First-principles data

crystal & space group & theory & average distance from Pt to its 6 nearest neighbors [Å] \\
\hline
YFeNi$_2$Pt$_2$ & Amm2 & GGA-PBEsol & 2.540 \\
CaCuPt$_4$ & Cmmm & r²SCAN & 2.655 \\